* GaBiTeSe (#8): optB86b-vdW (remark: doubtful: it includes the strain energy of another functional's geometry) excess enthalpy over a mechanical mixture of R-3m GaBiTe2 and R-3m GaBiSe2 14.39 meV per atom